amorphous In-Ga oxide (In:Ga = 3:1), In atom (bonded to 6 O at 2.11 to 2.41 Å), defect-free, quenched sample 8 | HSE06 on r2SCAN geometries (remark: such values missed their lab check, which had only other elements; a learned potential made the glass) | QCC C_Q for In-115 -145 MHz
amorphous 3:2:1 indium-gallium-zinc oxide, In atom (bonded to 5 O at 2.06 to 2.25 Å), quenched structure 5, no defects | DFT (r2SCAN) (remark: such values missed their lab check, which had only other elements; a learned potential made the glass) | QCC C_Q for In-115 273 MHz | quadrupolar asymmetry parameter ηQ 0.29